DFT results

crystal; system; theory; remark; result
Pca2₁ Hf0.5Zr0.5O2 with Ga on 3.12% and P on 3.12% of the cation sites; stress-free, one quasi-random Hf15Zr15GaPO64 cell; hybrid DFT (HSE06); -; "orientationally averaged static dielectric constant, clamped cell 24.6; clamped static relative permittivity along a (long axis) 19.7; strain-clamped static dielectric constant εbb 25.4; static relative permittivity εr along the polar c-axis at constant strain 28.7"
tetragonal (P42/nmc) Hf0.5Zr0.5O2 co-doped with 6.25 at.% Ba and 6.25 at.% W (cation basis); stress-free, one quasi-random Hf14Zr14Ba2W2O64 cell; r2SCAN+rVV10; "this method missed its lab check; the tetragonal cell is distorted, and is tetragonal only on average"; "orientationally averaged static dielectric constant, clamped cell 38.1; smallest eigenvalue of the static εr tensor at zero strain change 24.3; median principal value of the static relative permittivity tensor, constant strain 37.4; largest principal low-frequency dielectric constant, clamped (fixed strain) 52.8"
rutile TiO2 with 1 In for Ti and 1 Ta for Ti in 16 formula units; lowest arrangement found, stress-free, space group Cm, the ideal rutile cell's axes a ≤ b, single domain at 0 K and fixed strain; r2SCAN+rVV10 with PBEsol's Born charges and ε∞; "this method missed its lab check; the rutile cell can't hold a distortion that may lower it; a very soft mode makes the permittivity uncertain along one axis; functionals disagree on how polar it is; the cell is polar, so this may be a frozen ferroelectric's response; undoped rutile TiO2 comes out much too soft"; "average static dielectric constant 472; total (electronic + ionic) dielectric constant along a 370; static permittivity εb 370; static dielectric constant along c 680"
NaCl-type MgO–BeO superlattice with (111) orientation; 4 and 2 cation planes in turn, stress-free, space group P21/m, pseudocubic axes a ≤ b ≤ c, single domain at 0 K and fixed strain; DFT (LDA); "not checked against measurements; r2SCAN+rVV10 misses the rise in permittivity seen in real (Be,Mg)O films"; "average static dielectric constant 8.77; static dielectric constant along the stacking direction 7.89; total (electronic + ionic) dielectric constant along a 7.90; static permittivity εb 7.90; static dielectric constant along c 10.5"
m-HfO2 (space group P21/c) with substitutional Al at 6.25% of cation sites and H at 3.12% of anion sites; stress-free, one quasi-random Hf30Al2O62H2 cell; hybrid DFT (HSE06); -; "orientationally averaged static dielectric constant, clamped cell 16.7; smallest eigenvalue of the static εr tensor at zero strain change 14.3; median principal value of the static relative permittivity tensor, constant strain 17.1; largest principal low-frequency dielectric constant, clamped (fixed strain) 18.9"
SrZrO3 perovskite (2 La_Sr + 1 Sr vacancy per 8 f.u.); lowest arrangement found, stress-free, space group Pm, pseudocubic axes a ≤ b ≤ c, single domain at 0 K and fixed strain; r2SCAN+rVV10 with PBEsol's Born charges and ε∞; "this method missed its lab check; the cell is polar, so this may be a frozen ferroelectric's response"; "average static dielectric constant 32.6; total (electronic + ionic) dielectric constant along a 35.5; static permittivity εb 33.6; static dielectric constant along c 28.7"